Computed values

transition-state theory on HSE06-D3(BJ)//r²SCAN+rVV10 with a ωB97M-V cluster correction run on (101) surface of α-cristobalite SiO2 with 4.9 Q³ silanols per nm², reaction O-SiHMe2* + NH3 → O-SiMe2(NH2)* + H2 (co-reactant's ligand exchange; following O-H* + SiH2Me2 → O-SiHMe2* + H2; the grafted Si is bonded to one O of the surface), periodic cell with a 1.63 nm² cross section (remark: r2SCAN+rVV10 missed its lab check on barriers) finished: log10(kf/s⁻¹) at 300 °C starting from the adsorbed pre-reaction complex = -2.1, log10(kf/s⁻¹) at 400 °C starting from the adsorbed pre-reaction complex = -0.3